Formula  Space group  Functional  Volume [Å³/atom]
NaCa2SbO  P4/mmm  r2SCAN+rVV10  20.9
KMgHF2  P-3m1  r2SCAN+rVV10  12.5